crystal, symmetry, system, functional, remark, energy of substitution [eV]
rhombohedral Au3K2CsSb2, "R-3m, no. 166", "Na substitutional on Cs, substituted fraction x = 1/4", PET-MAD-S 1.6 (machine-learned potential), -, 0.82
tetragonal NiIrBaSi2, "I-4m2, no. 119", "Co substitutional on Ni, substituted fraction x = 1/5", HSE, -, 0.22
Cs2GeSe4, C2/m, "Rb substituting for Cs (site 2 of 2), 1 in 12", PET-OMat-S (machine-learned potential), -, 0.17
monoclinic Al5As3Sb2, "Cm, no. 8", "Bi substitutional on Sb (site 1 of 2), substituted fraction x = 1/6", WC, doubtful: it includes the strain energy of another functional's geometry, 0.56
Heusler AlCo2Zr, -, "Ge substitutional on Al, substituted fraction x = 1/8", PET-OMat-S (machine-learned potential), -, 0.35
rock-salt InAs, "Fm-3m, no. 225", "Co substitutional on In, substituted fraction x = 1/27", HSE, doubtful: it includes the strain energy of another functional's geometry, 0.99
trigonal SnHfS2Se2, "P3m1, no. 156", "Br substitutional on Se (site 2 of 4), substituted fraction x = 1/16", PET-MAD-S 1.6+D3(BJ) (machine-learned potential), -, -0.76
hexagonal Hf3BaN4, "P6_3/mmc, no. 194", "P substitutional on N (3-fold site), substituted fraction x = 1/24", PET-OMat-S (machine-learned potential), -, 2.22
CoAlCl6, -, "Ge substituting for Co in a sheet, 1 in 4", HSE, doubtful: it includes the strain energy of another functional's geometry, -0.15
cubic Ir7Ru, "Fm-3m, no. 225", "Pt substitutional on Ir (next to 12 Ir), substituted fraction x = 1/28", rev-vdW-DF2, doubtful: it includes the strain energy of another functional's geometry, 0.22
rhombohedral Al8Mn5, "R3m, no. 160", "Ni substitutional on Mn (next to 8 Al and 4 Mn), substituted fraction x = 1/10", r²SCAN, doubtful, -0.44
rhombohedral Ir3MnLa2, "R-3m, no. 166", "Pt substitutional on Ir, substituted fraction x = 1/12", r²SCAN+rVV10, doubtful: it includes the strain energy of another functional's geometry, -0.66